Simulation summary

Formula	Symmetry	System	Theory	Remark	Result
In2SSeTe	-	neutral In vacancy (5-fold site) in a sheet, 35-atom cell, from the pure elements	HSE06	doubtful: it includes the strain energy of another functional's geometry	formation energy E_f 1.79 eV
BiCuS2(100)	Fdd2	7.6 Å film	LDA	doubtful: it includes the strain energy of another functional's geometry	γ_surf 0.34 J/m2
Pt2I3Br2Cl	P1	-	mBEEF	doubtful: it includes the strain energy of another functional's geometry	mixing energy relative to PtI2Br and PtBrCl2 in the C2/c structure -11.63 meV per atom
ordered Zr0.5Ti0.5C(11-20)	R-3m	4.8 Å film	PBEsol	doubtful	mean density of states in a window of roughly ±0.2 eV centred on E_F 0.522 states/eV per atom
PdPtSe4	C2/m	-	r2SCAN+D3(BJ)	-	formation energy per atom -0.36 eV/atom
MgSn3	I4/mmm	Ga substituting for Sn (site 2 of 2), 1 in 24	AM05	-	mean density of states in a window of roughly ±0.4 eV centred on E_F 0.487 states/eV per atom
Cl6IrMgRb	P312	neutral Kr interstitial defect, 27-atom cell, from the pure elements	LDA	doubtful: it includes the strain energy of another functional's geometry	formation energy E_f 0.15 eV
Al2SSe2	Cm	-	LAK	-	atomic volume 24.9 A^3/atom
O3Sr(010)	Aea2	12.9 Å film	HSE06	-	calculated bandgap 4.43 eV
TiO	P-62m	Li substituting for Ti (3-fold site), 1 in 18	r2SCAN+rVV10	-	mean density of states in a window of roughly ±0.4 eV centred on E_F 0.231 states/eV per atom
RuCoNi2Al4	P4/mmm	-	r2SCAN	-	mean density of states in a window of roughly ±0.4 eV centred on E_F 0.268 states/eV per atom; spin polarisation of the electronic states near the Fermi level 18.19 %; largest local magnetic moment (spin contribution) 1.045 μB
SrMg2Cu2Sn2	R-3m	In substituting for Mg, 1 in 8	HSE06	doubtful: this method may have relaxed the cell to another structure than the given one	mean density of states in a window of roughly ±0.4 eV centred on E_F 0.195 states/eV per atom